Q: What does ωB97M-V//ωB97X-D3(BJ) give for gaseous Ti(NH3)⁺ (quartet, cation of: amminetitanium) (remark: the doublet is spin-contaminated, so the true gap may differ much)?
A: The change in electronic energy from quartet to doublet is 0.49 eV.

Task: estimate the r2SCAN meta-GGA result for an O atom (bonded to 1 In and 3 Zn; to 1 In and 4 Zn without the defect; 2.96 Å from the defect) at interstitial H (charge -1; as a hydroxyl; nearest metals Zn at 2.2 Å, Zn at 2.3 Å, In at 2.5 Å, In at 2.6 Å and In at 2.6 Å) in amorphous In-Zn oxide (In:Zn = 1:3) (remark: not checked against measurements; a learned potential made the glass; it may ionize in a larger cell; metals trap two of the electrons, and in HSE06 such forms are almost never as stable as charge +1; includes a lasting rearrangement of the glass; without the cell's charged background, about 0.2 eV higher per unit of positive charge; with the core hole its sign may differ).
Answer: initial-state O 1s binding energy relative to the average for oxygen in the defect-free film -0.12 eV and defect-induced initial-state shift in the O 1s binding energy of the same atom -0.04 eV